First-principles data

Crystal  Case  Method  Remark  Zn 2p3/2 CLS relative to the substrate component [eV]  Initial-state component of the Zn 2p3/2 binding energy shift with respect to the substrate line [eV]  Final-state contribution to the Zn 2p3/2 core-level shift relative to the substrate peak [eV]
bare amorphous InGaZnO4  Zn atom (in C2H5Zn; bonded to C, and to 2 O of the surface) of reacted ZnEt2 (split into C2H5Zn (on O) and C2H5 (on In)), coverage 0.86 per nm²  r2SCAN ΔSCF on r2SCAN+rVV10 geometries  its lab check passed, but had no case like this; one small patch, and a learned potential made the glass; other products may be lower  0.06  0.25  -0.19